{"compound": "triclinic Ag₄Sn₂Se₅", "space_group": "P-1", "method": "r²SCAN", "density of states within about 0.4 eV of the Fermi level [states/eV per atom]": 0.464}
{"compound": "ReMoB4", "space_group": "Cm", "method": "TM", "density of states within about 0.4 eV of the Fermi level [states/eV per atom]": 0.251}
{"compound": "tetragonal Hf₃P", "space_group": "I-4", "system": "(110) face, 15.0 Å thick", "method": "r2SCAN+SOC", "density of states within about 0.2 eV of the Fermi level [states/eV per atom]": 0.709}
{"compound": "orthorhombic CsK₂Br₃", "space_group": "Immm", "system": "(010) face, 6.9 Å thick", "method": "PBEsol", "ionization energy [eV]": 5.8}
{"compound": "monoclinic CaPbSn₂Te₃S", "space_group": "C2/m", "method": "r²SCAN", "hole mass (harmonic mean over directions) [m_e]": 0.067}
{"compound": "hexagonal CaAs", "space_group": "P-62m", "method": "BEEF-vdW", "density of states within about 0.4 eV of the Fermi level [states/eV per atom]": 0.102}
{"compound": "gamma-gallium monoselenide", "space_group": "R3m", "system": "Sc_Ga (site 2 of 2), on 1 of 14 sublattice sites", "method": "HSE06+D3(BJ)", "remark": "doubtful: it includes the strain energy of another functional's geometry", "substitution energy [eV]": -1.0}
{"compound": "trigonal SnSi₃C₂Ge₂", "space_group": "P3m1", "system": "In_Si (next to 3 C and 1 Ge), on 1 of 12 sublattice sites", "method": "AM05", "density of states within about 0.4 eV of the Fermi level [states/eV per atom]": 0.085}
{"compound": "NiSnBi", "space_group": "R-3m", "system": "(11-20) surface, 8.5 Å film", "method": "HSE12s", "remark": "doubtful", "density of states within about 0.2 eV of the Fermi level [states/eV per atom]": 0.327}
{"compound": "BaSrIn", "system": "slab cut parallel to the (110) plane, ca. 14 Å thick, outermost barium exchanged for lanthanum", "method": "r²SCAN", "density of states within about 0.2 eV of the Fermi level [states/eV per atom]": 1.248}
{"compound": "tetragonal Pt₂Ge", "space_group": "I4/mmm", "system": "V_Pt[0], 24-atom supercell", "method": "PBEsol", "density of states within about 0.4 eV of the Fermi level [states/eV per atom]": 0.313}
{"compound": "monoclinic Ge₂SnF₈", "space_group": "C2/m", "system": "H_F (site 3 of 3), on 1 of 24 sublattice sites", "method": "HSE06", "remark": "doubtful: it includes the strain energy of another functional's geometry", "substitution energy [eV]": 3.5}
{"compound": "orthorhombic SrLuCuSe₃", "space_group": "Cmcm", "system": "Zr_Lu, on 1 of 6 sublattice sites", "method": "PBEsol", "theoretical widest gap near the Fermi level [eV]": 0.637, "theoretical gap between filled and empty levels [eV]": 0.000}
{"compound": "MoCo3", "space_group": "Pmmn", "method": "PBEsol+DMFT", "theoretical band gap [eV]": 0.0}
{"compound": "orthorhombic Cu₂CdSnSe₂Te₂", "space_group": "Fmm2", "system": "Zn_Cu, on 1 of 8 sublattice sites", "method": "r²SCAN", "density of states within about 0.4 eV of the Fermi level [states/eV per atom]": 0.211}
{"compound": "tetragonal Sc₅Ni₄Zn", "space_group": "P4/mmm", "system": "(110) face, 4.5 Å thick", "method": "PBEsol", "surface energy [J/m²]": 1.4}